formula & symmetry & system & functional & remark & result \\
\hline
HfTi2Si2 (101) surface & P4/mbm & thickness t = 9.0 Å & PBEsol & - & surface energy 2.55 J/m² \\
Ir2AuZn4 & Cmmm & neutral gold vacancy, 28 atoms per supercell, pure elements as reference & HSE06 & doubtful: it includes the strain energy of another functional's geometry & formation energy 0.38 eV \\
MnGa2S2Se2 & P1 & Sn substituting for Ga (site 2 of 2), 1 in 10 & LDA & - & net spin moment of the cell 24 μB; largest spin moment on one atom 4.355 μB \\
Ti3Cu4Ge2 (10-10) surface & P-62m & thickness t = 21.2 Å & r2SCAN & - & work function 3.69 eV \\
Ni2Ge3O8 (110) surface & C2/m & thickness t = 9.8 Å & r2SCAN+rVV10 & - & ionization potential 6.61 eV \\
Ag2CuIn4 (001) surface & C2/m & thickness t = 16.2 Å & LDA & doubtful: it includes the strain energy of another functional's geometry & surface energy 0.82 J/m² \\
LiLuSeS & P1 & - & SOGGA & - & hole mass (harmonic mean over directions) 0.610 m_e; energy of mixing from LiLuS2 and LiLuSe2 in the R-3m structure 6.263 meV/atom \\
BaIn2O4 & I4_1/amd & fluorine dopant on an oxygen site, on 1 of 16 sublattice sites & WC & doubtful: it includes the strain energy of another functional's geometry & substitution energy -0.64 eV \\
In2Al3P2As3 & C2 & - & HSE06 & - & calculated smallest direct gap 2.187 eV \\
PbHgZnS3 & C2 & - & r2SCAN & - & density 6.777 g/cm³; mean distance to the nearest neighbour 2.486 Å; lattice constant a 20.12 Å; lattice constant b 4.473 Å; lattice constant c 6.529 Å; β of the conventional cell 108.2 ° \\
PdNi3 (11-20) surface & R-3m & thickness t = 3.9 Å & r2SCAN & - & work function 4.45 eV \\
YFe2BSi & I4mm & neutral B vacancy, 25-atom cell & r2SCAN & - & mean outward shift of the defect site's first shell of neighbours 0.058 Å; largest shift of a host atom 0.176 Å \\